DFT results

Crystal, System, Theory, Remark, Energy of the transition state with respect to the separated reactants [eV], "Inhibitor-induced shift in transition-state energy (inhibited minus uninhibited surface, each at its best site) [eV]"
amorphous HfO2 surface bearing 6.7 OH groups per nm², "reaction Hf(NO3)4 → Hf(NO3)3* + NO3* at a full inhibitor layer of (dimethylamino)trimethylsilane (bound by SiMe3(NMe2) + H* → SiC3H9* + C2H7N; 2.5 per nm²), 1.19 nm² supercell", r2SCAN+rVV10, "not checked against measurements; one patch of a glass that a learned potential made; the top may be a constrained point on the way into the layer; the top of the way in, as none of the reaction's own was located", -0.19, 2.09